DFT results

formula & space group & system & functional & remark & result \\
\hline
dried a-SiO₂ with strained, exposed Si sites and 1.4 free OH/nm² & - & MoCl5 adsorbed on a full inhibitor layer of aniline (bound by aniline → C6H6N* + H*; 1.4 per nm²), supercell area of 1.45 nm² & transition-state theory on HSE06-D3(BJ)//r2SCAN+rVV10 & not checked against measurements; one patch of a glass that a learned potential made; the slab has a lower form; with estimated vibrations & Arrhenius activation energy of molecular desorption (400 °C) 1.01 eV; log10 of the rate constant of molecular desorption in s⁻¹ (250 °C) 8.1; log10 of the rate constant of molecular desorption in s⁻¹ (400 °C) 10.3; log10 of the rate constant of molecular desorption in s⁻¹ (550 °C) 11.6 \\
polar orthorhombic (Pca21) HfO2 with Ti on 9.38% of the cation sites & - & stress-free, one quasi-random Hf29Ti3O64 cell & DFT-LDA & not checked against measurements & Hill bulk modulus 220 GPa; Hill shear modulus 116 GPa \\
an O vacancy in a stack of amorphous HfO2 between Ru(0001) electrodes & - & 5.5 Å from the electrode's outer plane at interface 1, in the amorphous HfO2, at a site bonded to 3 Hf, 10.5×10¹³ per cm² & HSE06 hybrid DFT & one site in one model; the defect moves or rebonds away from this site; includes another atom's leaving its site; run without spin & charge state at the electrode's Fermi level 2 e; number of Bader electrons that the electrode gains from the defect 0.92; shortest distance across the vacancy, Hf-Hf 3.47 Å \\
Rh & Fm3̄m, cubic & substitutional In solute on the Rh site at a coherent (111) twin boundary & r2SCAN meta-GGA & not checked against measurements & segregation energy (on the site nearest the fault plane, negative if bound) -0.056 eV; segregation energy (on the lowest site near the fault, negative if bound) -0.057 eV \\
a-InGaZnO (In:Ga:Zn = 1:3:6) & - & O atom (bonded to 1 Ga and 2 Zn; 3.08 Å from the defect) at an O vacancy (charge 0; the missing O was bonded to 1 Ga and 3 Zn; nearest metals Zn at 1.4 Å, Zn at 1.6 Å, Zn at 2.0 Å, Ga at 2.5 Å and Zn at 2.9 Å) & r2SCAN meta-GGA & not checked against measurements; a learned potential made the glass; with the core hole its sign may differ & initial-state O 1s binding-energy shift (relative to its element's mean in the defect-free film) -0.38 eV; initial-state O 1s binding-energy shift (relative to the same atom without the defect) -0.06 eV \\
Sn-substituted perovskite CaTiO₃ (2 Sn on Ti sites per 8 formula units) & - & one special quasirandom structure, stress-free & DFT (PBEsol) & not checked against measurements & energy relative to 0.75 perovskite CaTiO3 + 0.25 perovskite CaSnO3 34.2 meV per formula unit \\
wet-etch step in which aqueous HF₂⁻ breaks the Si-O bond of SiH₂(OH)-OSiH₃ (a cluster representing HSQ) & - & 3 additional explicit water molecules, 1 M etchant, associative mechanism & ωB97M-V/SMD//B3LYP-D4 & this method missed its lab check; the change with temperature is unreliable & Gibbs energy barrier at 80 °C (largest rise from the reactants or any minimum reached first) 51.3 kJ/mol; log10 of the Eyring rate per bond in s⁻¹ (80 °C, 1 mol/L of etchant) 5.3 \\
β-Si3N4(0001) with 6.0 NH2 and 6.0 NH per nm² & - & band of the rock of NH2 bonded to two Si (one mode per cell) at the reacting site before the step N-MoF5* + NH3 → N-MoF4(NH2)* + HF (earlier: MoF6 binds at N-H and loses F as HF; one surface proton had also moved), 1.5 nm² cell & DFT (PBEsol) & not checked against measurements; less sure, as it couples to atoms that were held & infrared intensity (per cell, field normal to the surface) 0.9 km/mol \\
tungsten cluster containing 5 atoms, supported on copper(111) & - & lowest-lying isomer found, unreacted with the support & DFT (PBEsol) & the same calculation in r2SCAN+rVV10 missed its lab check; rests on an intact structure that is metastable against reacting with the surface & energy to detach one atom as an isolated adatom 3.38 eV \\
gas-phase reaction Ti(NMe2)(OMe)3 → Ti(NMe2)(OMe)2 + OMe & - & - & CCSD(T)//PBE0-D3(BJ) & not checked against measurements & bond dissociation enthalpy at 298 K 408.2 kJ/mol \\
GaN(10-10), with one F on each top Ga and one H on each top N & - & - & PBEsol ΔSCF on r2SCAN+rVV10 geometries & its lab check passed, but had no case like this & core-level N 1s binding energy (interior line, about 6 Å deep, from the vacuum level, calibrated to one measured line) 403.84 eV \\
the La adatom on La-terminated C15 Al2La(111) & - & ideal cut & RPBE & not checked against measurements; may include the magnetism of the slab's underside; another, rearranged cut of this plane is lower; this ideal face wouldn't be stable in equilibrium & effective formation energy (against the bulk, stoichiometric crystal at 300 °C) 1.36 eV \\
gaseous Ru(CH2CHCH2)2 & - & - & ωB97M-V//ωB97X-D3(BJ) & - & energy of the triplet relative to the singlet 5.4 kJ/mol \\
cubic BAs & F4̄3m, cubic & Al_B, charge state 0, 1×10²⁰ defects per cm³ & PBEsol (partly with r2SCAN force constants) + T-matrix and Boltzmann transport & the same calculation in r2SCAN missed its lab check & mean phonon-defect scattering rate (1.5 THz) 0.21 ns⁻¹; mean phonon-defect scattering rate (2 THz) 0.76 ns⁻¹; mean phonon-defect scattering rate (3 THz) 8.7 ns⁻¹; mean phonon-defect scattering rate (4 THz) 120 ns⁻¹; mean phonon-defect scattering rate (6 THz) 51 ns⁻¹; mean phonon-defect scattering rate (8 THz) 26 ns⁻¹ \\
Mn adatom on free-standing graphene with a 21.8° tilt grain boundary of pentagon-heptagon pairs & - & - & HSE06+rVV10 on r2SCAN+rVV10 geometries & the same calculation in r2SCAN+rVV10 missed its lab check & binding energy (at its deepest site, against the free atom, positive if bound) 0.73 eV; energy relative to the free atom (at the transition state for passing through) 5.21 eV; energy relative to an adatom on the pristine sheet (at its deepest site) -0.70 eV; energy relative to an adatom on the pristine sheet (at the transition state for passing through) 5.24 eV \\
AlIn₃As₄ & P4̄3m, cubic & Moᵢ, alloy with an ordered atomic arrangement & DD-RSH-CAM & a lower state may be missing; a charge may not be stable; a further charge may be stable; this method missed its lab check & highest stable charge 3 e \\